- CsKAg2O4 [C2], -2% biaxial strain in the (001) plane: r²SCAN+D3(BJ) volume 21.4 Å³/atom
- InAlO₃ [R3c]: CAM-B3LYP+SOC calculated smallest direct gap 7.299 eV
- MgPb₄Se₅ [R3m]: rev-vdW-DF2 (remark: doubtful: the cell isn't fully relaxed) volume 36.7 Å³/atom
- HfSe3 [P21/m]: HSE06+D3(BJ) formation energy -1.21 eV/atom
- Mo₃C₂P [R32]: PBEsol formation energy -0.19 eV/atom
- ordered BeHg₀.₅Zn₀.₅Te₂ [Pmm2]: PET-OMAD-S (machine-learned potential) bulk modulus 51 GPa
- Nb₃Co₂Cu [P3̄m1], [112̄0] axis strained uniaxially by +2%: r²SCAN lattice constant a 4.291 Å, lattice constant c 5.313 Å, density 8.901 g/cm³, mean distance to the nearest neighbour 2.538 Å, shortest distance from Cu to its first shell of neighbours 2.657 Å, longest distance from Cu to its first shell of neighbours 2.889 Å
- Fe6SbSi [P4/mmm]: r²SCAN (remark: doubtful: it relaxed to a cell whose proportions differ from the given one's by over 8%) bulk modulus 115 GPa
- Cd₅HgO₆ [C2/m]: optB88-vdW (remark: doubtful) density of states within about 0.4 eV of the Fermi level 0.291 states/eV per atom
- Ti6IrBi [Pm-3], +1% biaxial strain in the (001) plane: HSE06 volume 17.0 Å³/atom
- ordered Cd₀.₇₅Hg₀.₂₅S₀.₇₅Te₀.₂₅ [Pmm2]: PBEsol shear modulus (Hill average) 15.14 GPa, Young's modulus (Hill average) 41.62 GPa, Poisson's ratio (Hill average) 0.374, longitudinal speed of sound in a polycrystal 3.585 km/s, transverse speed of sound in a polycrystal 1.607 km/s, elastic Debye temperature 180.0 K
- Cs₂RbMg₃H₉ [R3̄m]: PET-OMAD-S+D3(BJ) (machine-learned potential) elastic Debye temperature 342.1 K